{"formula": "Fe-Rh-Al compound FeRh2Al3", "sg": "P4/mmm, no. 123", "case": "(110) facet, film 6.2 angstroms in thickness", "xc": "r2SCAN meta-GGA", "magnetic moment [μB per atom]": 0.3}